Crystal  Symmetry  Theory  Remark  Net moment [μB/atom]
Na₆CdGe₂  C2/m, monoclinic  DFT-r2SCAN  -  0.00
Sr₂Pd₃Bi₄  I4/mmm, tetragonal  DFT-r2SCAN  -  0.00
SrTiN2  P4/nmm  DFT-HSE06  -  0.00
ordered SrSe₀.₂₅S₀.₇₅  C2/m, monoclinic  DFT-r2SCAN  -  0.00
Sm₂Ir₂Cu  Immm, orthorhombic  DFT-r2SCAN  4f moments left out  0.00
BaSrZrNbO₆  P4mm, tetragonal  DFT-r2SCAN  -  0.00
TiSn₉O₂₀  Cmmm, orthorhombic  DFT-r2SCAN  -  0.00
Mn₇Co  Im3̄m, cubic  DFT-r2SCAN  -  0.71
Ag₆BiF₁₂  R3̄, rhombohedral  DFT-r2SCAN  -  0.16
GdI₄  C2/m, monoclinic  DFT-r2SCAN  -  0.00
Rb₂HgAsBr₆  Fm3̄m, cubic  r2SCAN+rVV10  -  0.00
ZrRhCu  Cmcm  DFT-r2SCAN  -  0.00
Ba₂BiNbO₆  R3̄, rhombohedral  DFT-r2SCAN  -  0.00
YCrO4  I41/amd  r2SCAN+U  -  0.17
Bi2Si3O9  P63/m  DFT-HSE06  -  0.00
Nd₅AlTe₄  I4/m, tetragonal  r2SCAN+rVV10  4f moments left out  0.00